Computed values

CoTeI [Pmmn], sheet, 1 layer
functional: r²SCAN+rVV10
mean NN distance: 2.549 Å
distance between the outermost atomic planes: 5.873 Å
lattice parameter a: 3.758 Å
b: 5.026 Å

Sr1 Te2 [No. 140], (100) slab, thickness t = 13.8 Å
functional: HSE06
mean NN distance: 2.978 Å
film thickness (nucleus to nucleus): 12.68 Å
shortest interatomic distance d$_{min}$: 2.769 Å

Ba1 O3 Pd1 [No. 12], (100) slab, thickness t = 9.7 Å
functional: HSE06
mean NN distance: 2.128 Å
film thickness (nucleus to nucleus): 7.950 Å
shortest interatomic distance d$_{min}$: 1.979 Å

As2 Ba2 Pt1 [No. 12], (010) slab, thickness t = 6.4 Å
functional: r²SCAN
mean NN distance: 2.754 Å
film thickness (nucleus to nucleus): 5.187 Å
shortest interatomic distance d$_{min}$: 2.436 Å

Ga3 In1 N2 Sb2 [No. 160], (11$\bar{2}$0) slab, thickness t = 9.5 Å
functional: r²SCAN
mean NN distance: 2.199 Å
film thickness (nucleus to nucleus): 9.263 Å
shortest interatomic distance d$_{min}$: 1.867 Å

K1 Rh1 Se2 [No. 164], (10$\bar{1}$0) slab, thickness t = 9.9 Å
functional: HSE06
mean NN distance: 2.627 Å
film thickness (nucleus to nucleus): 8.349 Å
shortest interatomic distance d$_{min}$: 2.367 Å

Cd6 S5 Te1 [No. 5], (100) slab, thickness t = 6.3 Å
functional: r²SCAN
mean NN distance: 2.512 Å
film thickness (nucleus to nucleus): 4.487 Å
shortest interatomic distance d$_{min}$: 2.466 Å

Al1 Mo1 Ni2 [No. 123], (110) slab, thickness t = 5.7 Å
functional: r²SCAN
mean NN distance: 2.428 Å
film thickness (nucleus to nucleus): 4.226 Å
shortest interatomic distance d$_{min}$: 2.341 Å